Calculated properties

G0W0@ωB97X-D3(BJ)//ωB97X-D3(BJ) gives gaseous GaMe2(NHtBu) (name: (tert-butylamido)dimethylgallium) (remark: not checked against measurements) an ionisation energy of occupied level 20, counted from the highest, degenerate levels grouped of 27.1 eV.